Calculated properties

formula & symmetry & theory & result & expt. \\
\hline
LaAuO & R-3m & r2SCAN+rVV10 & ρ 9.25 g/cm^3; atomization energy per atom 5.96 eV atom⁻¹ & - \\
1T-VS$_2$ & - & r²SCAN & ΔH$_f$ -1.02 eV atom⁻¹ & - \\
inverse spinel Co$_2$SnO$_4$ & Imma & r²SCAN & ρ 6.19 g/cm^3; energy above the convex hull of competing phases 61 meV atom⁻¹; atomization energy per atom 4.86 eV atom⁻¹ & Co2SnO4 (phase not stated): density 6.3 g/cm³ (cubic) \\
In2ZrF6 & P42/m & GGA-PBE & ΔH$_f$ -2.83 eV atom⁻¹ & - \\